Simulation summary

[Cd(C$_{2}$H$_{4}$NO$_{2}$)$_{2}$(H$_{2}$O)$_{2}$] dissolved in water, distorted octahedral, singlet, ligand bound by 2 amine N and 2 carboxyl O; ligand, in any protonation state: glycinate | B3LYP-D4/C-PCM with no outer waters | shortest bond length from Cd to the ligand's amine N: 2.306 Å | longest bond length from Cd to the ligand's amine N: 2.322 Å | shortest bond length from Cd to the ligand's carboxyl O: 2.307 Å | longest bond length from Cd to the ligand's carboxyl O: 2.343 Å | bond length from Cd to water: 2.447 Å
bare GaAs(110), reaction WF6 → WF5* + F* (dissociative adsorption), 1.35 nm² cell | rev-vdW-DF2//r²SCAN+rVV10 (remark: not checked against measurements) | adsorption energy before reaction (negative if bound): -0.30 eV | reaction energy (from the separated reactants to the product): -0.21 eV
NbN (niobium mononitride) (#187), Be diffusion by exchange with a vacancy, on Nb's site, paired with a vacancy of Nb | RPBE on r²SCAN geometries (remark: not checked against measurements) | solute-vacancy binding energy (positive if they attract): 1.24 eV
pristine (001) facet of monoclinic-phase WO$_{3}$, ordered monolayer of the carboxylic acid C7HF5O2 (R-COOH → RCOO* + H*, R = pentafluorophenyl, H* on a surface anion) | optB88-vdW on rev-vdW-DF2 geometries (remark: not checked against measurements; a small difference, which magnifies errors; at one density or more, protons moved, so the layer isn't quite the equation's product) | reaction energy per added molecule (on going from 1.84 to 3.69 per nm², negative if favourable): -1.8 eV
alpha-Al2O3 (R-3c), interstitial Rh, charge +1, spin 1, about S6 symmetry, nucleus: Al with 6 O at 1.82 to 2.09 Å and 1 Rh at 2.24 Å, 2.24 Å from the atom with the most spin, mean of 2 alike | hybrid DFT (HSE06) (remark: the isotropic part lacks core polarization) | isotropic ²⁷Al hyperfine coupling a: -16.2 MHz | axial ²⁷Al hyperfine coupling b (A∥ = a + 2b): 0.73 MHz
reaction Co(CH$_{2}$CHCH$_{2}$)(CO)$_{3}$* → Co(CH$_{2}$CHCH$_{2}$)(CO)$_{2}$* + CO* on the Co/Si termination of CoSi(100) precovered by CH$_{2}$CHCH$_{2}$ at 2.6 per nm², 1.56 nm² cell | harmonic transition-state theory on optB88-vdW//rev-vdW-DF2 (remark: the same calculation in rev-vdW-DF2 missed its lab check on clean surfaces' barriers; the barrier may be too high, as the path starts above the reactants' lowest state; may be too fast, as any rise to the separated fragments isn't counted) | log10 of the forward rate constant in s⁻¹ (200 °C): 4.6 | log10 of the forward rate constant in s⁻¹ (300 °C): 6.2 | log10 of the forward rate constant in s⁻¹ (400 °C): 7.3
rutile-type GeO$_{2}$(110) slab with 0.9 HF per nm² adsorbed on its originally bare surface, reaction HF(g) → HF(surface, split or whole), 1.07 nm² cell | RPBE//r²SCAN+rVV10 (remark: not checked against measurements; sensitive to the slab's thickness) | mean reaction energy (from zero up to this coverage): -1.09 eV
reaction SiH3CH3* → CH3* + SiH3* on Ru/Si-terminated CsCl-type RuSi(110) precovered with 8.2 CH3 per nm², 0.97 nm² cell | rev-vdW-DF2 (remark: this method missed its lab check on clean surfaces' barriers; the saddle has no imaginary mode on a rigid slab; the surface itself rearranges; the layer rearranges into a higher form than its reference, and a lower one may exist; the saddle is mainly another motion than the bond's breaking) | energy of the transition state relative to the gas-phase reactant: 1.89 eV | energy of the transition state less that on the clean surface, both relative to the gas: 2.15 eV
amorphous ternary oxide containing gallium and zinc in a mole ratio of 2 to 1, O atom (neighbours Ga at 1.83 Å (which has 5 O), Ga at 1.88 Å (5 O), Zn at 1.91 Å (4 O)), defect-free, quenched sample 7, 1 eV broadening, energy scale calibrated to ZnO's measured peak | r²SCAN with a full core hole (remark: such values missed their lab check; a learned potential made the glass) | onset of the O K-edge absorption (where the cross-section reaches 0.25 Mb): 532.73 eV | centroid of the O K-edge absorption (over 528 to 548 eV): 539.22 eV | peak energy of the O K-edge absorption (1st of 2 peaks): 534.8 eV | peak energy of the O K-edge absorption (2nd of 2 peaks): 546.1 eV
P atom dissolved interstitially in amorphous MoN, relaxed from the largest voids, mean over sites | DFT (r2SCAN) (remark: a learned potential made the glass) | Bader charge of P (at rest): -0.06 e | Bader volume of P (at rest): 15.0 Å³ | magnetic moment of P (at rest): 0 μB | distance from P to its nearest atom (at rest): 2.02 Å
amorphous ternary oxide containing gallium and zinc in a mole ratio of 1 to 1, O atom (neighbours Ga at 1.86 Å (which has 4 O), Ga at 1.89 Å (4 O), Zn at 1.97 Å (4 O)), defect-free, quenched sample 8, 1 eV broadening, energy scale calibrated to ZnO's measured peak | r²SCAN with half a core hole (remark: such values missed their lab check; a learned potential made the glass) | onset of the O K-edge absorption (where the cross-section reaches 0.25 Mb): 532.64 eV | centroid of the O K-edge absorption (over 528 to 548 eV): 538.86 eV | peak energy of the O K-edge absorption (1st of 2 peaks): 537.2 eV | peak energy of the O K-edge absorption (2nd of 2 peaks): 542.4 eV
clean Mo(110), Cl atom (bonded to W, and to 3 Mo of the surface; one of 2 alike) of intact adsorbed WCl5, coverage 0.89 per nm² | PBEsol ΔSCF on r²SCAN+rVV10 geometries (remark: its lab check passed, but had no case like this; at best metastable, as a reacted form is lower) | core-level Cl 2p3/2 binding energy (from the Fermi level, calibrated to one measured line): 199.58 eV
bare rutile TiO2(110), C atom (in C2H5Zn; bonded to 3 H and C) of the adsorbed product of the step ZnEt2 → ZnEt* + Et*, coverage 0.87 per nm² | HSE06 ΔSCF on r²SCAN+rVV10 geometries (remark: not checked against measurements; the product may have lower forms) | core-level C 1s binding-energy shift (relative to C bonded to 3 H and C in gaseous ZnEt2): -0.24 eV
amorphous InGaZnO$_{4}$ with a surface OH density of 6.9 nm⁻², band of the antisymmetric N-C stretch of CH3 bonded to N (mixed with the rock of CH3 bonded to N; one mode per cell) at the reacting site before the step O-H* + O-SiMe2(NMe2)* → (O)2SiMe2* + HNMe2 (earlier: SiMe2(NMe2)2 binds at O-H and loses NMe2 as HNMe2), 1.2 nm² cell | rev-vdW-DF2 (remark: not checked against measurements; one small patch, and a learned potential made the glass) | infrared intensity (per cell, field normal to the surface): 0.0 km/mol
α-quartz silicon dioxide, Si-site P neighboring Si-site Zr, charge 0, spin 1/2, about C1 symmetry, nucleus: Si with 4 O at 1.61 to 1.63 Å, 3.02 Å from the atom with the most spin | PBEsol on HSE06 geometries (remark: this charge is never the stable one) | net spin on the atom (in its Voronoi cell): 0.014 electrons
cubic yttrium(III) oxide, Y-site Si, on the Y site with 6 O neighbours at a mean 2.28 Å, net spin 0 μB at charge -1 and 1 μB at charge -2, in a metastable form at charge -1 | DD-r²SCAN (remark: it has rearranged away from the named sites; such barriers missed their lab check, and real ones can be far lower) | classical capture barrier from the configuration-coordinate curves (electron capture at charge -1): 0.01 eV | Marcus capture barrier (electron capture at charge -1): 0.01 eV
wurtzite gallium(III) nitride, Ga-site In neighboring Ga-site Mn, charge 0, spin 2, about Cs symmetry, nucleus: Ga with 4 N at 1.94 to 1.96 Å, 3.13 Å from the atom with the most spin, mean of 2 alike | DD-PBE0 on HSE06 geometries (remark: the isotropic part lacks core polarization) | isotropic ⁶⁹Ga hyperfine coupling a: 10.6 MHz | axial ⁶⁹Ga hyperfine coupling b (A∥ = a + 2b): 0.74 MHz
zinc-blende SiGe (#216), Ge-site B neighboring the F interstitial, an ordered alloy, charge -1, spin 1/2, about Cs symmetry, nucleus: Ge with 4 Si at 2.40 to 2.41 Å, 3.25 Å from the atom with the most spin | PBEsol on HSE06 geometries (remark: this charge is never the stable one; probably depends on the cell's size; the isotropic part lacks core polarization) | isotropic ⁷³Ge hyperfine coupling a: -19.3 MHz | axial ⁷³Ge hyperfine coupling b (A∥ = a + 2b): 0.17 MHz
clean Si-Co-Si trilayer-terminated CoSi$_{2}$(111), O atom (in O3Ru; bonded to Ru, and to Si of the surface; O-Ru 2.01 Å, O-surface Si 1.62 Å) of reacted RuO4 (split into O3Ru (on Co and Si) and O (on Co and Si)), coverage 0.91 per nm² | r²SCAN ΔSCF on r²SCAN+rVV10 geometries (remark: not checked against measurements; other products may be lower) | core-level O 1s binding-energy shift (relative to O bonded to Ru in gaseous RuO4, after adding the adsorbate-free surface's work function): -4.77 eV | initial-state part of the O 1s shift (relative to O bonded to Ru in gaseous RuO4, after adding the adsorbate-free surface's work function): -2.06 eV | final-state (screening) part of the O 1s shift (relative to O bonded to Ru in gaseous RuO4, after adding the adsorbate-free surface's work function): -2.71 eV
initially bare 4H-SiC(11-20), after adsorbing 3.7 F per nm², reaction 1/2 F2(g) → F(surface), 1.07 nm² cell | RPBE//r²SCAN+rVV10 (remark: r2SCAN+rVV10 missed its lab check on metals) | mean reaction energy (from zero up to this coverage): -4.11 eV | mean reaction energy (from 1.9 per nm² up to this coverage): -4.10 eV
HfZrO$_{4}$ (hafnium zirconate) (#7), Hf-site Ta neighboring a native O interstitial, an ordered alloy, in its lowest form at each charge | DFT (r2SCAN) (remark: the supercell may bias an open shell's anisotropy; not checked against measurements) | slope of the formation energy with tensile biaxial strain in the (001) plane (charge -2, Fermi level at the valence band top): 26 meV/% | slope of the formation energy with tensile strain under uniaxial stress along [100] (charge -2, Fermi level at the valence band top): 25 meV/%
F interstitial in 1:1:2 (In:Ga:Zn) amorphous In-Ga-Zn oxide, mean over 3 sites with 2 In + 1 Zn around the defect's anion, Fermi level at the conduction band minimum, against ½F2 | hybrid DFT (HSE06) (remark: a learned potential made the glass; not checked against measurements) | formation energy (charge -1): -3.33 eV
the reaction Ru(acac)3* → Ru(CH3C(O)CC(CH3)O)(acac)2* + H* on Al-terminated RuAl(100) precovered with 1.9 CH3CH(CH2)CH3 per nm², 1.61 nm² cell, acac: acetylacetonate | harmonic transition-state theory on r²SCAN+rVV10//rev-vdW-DF2 (remark: the same calculation in rev-vdW-DF2 missed its lab check on clean surfaces' barriers; any barrier to entering the layer is left out; may be too fast, as any rise to the separated fragments isn't counted) | log10 of the reaction probability per collision from the gas (300 °C, if the layer doesn't block it): 0.0
LuAlSi (lutetium aluminum silicide) (#63), (110) top surface, current along [1-10], single crystal with fully diffuse surfaces | r²SCAN + a Boltzmann size-effect model (remark: not checked against measurements; its bulk resistivity comes from a calculation that missed its lab check) | thin-film resistivity at 295 K (5 nm thick): 60.3 μΩ cm | thin-film resistivity at 295 K (10 nm thick): 42.4 μΩ cm | thin-film resistivity at 295 K (20 nm thick): 32.8 μΩ cm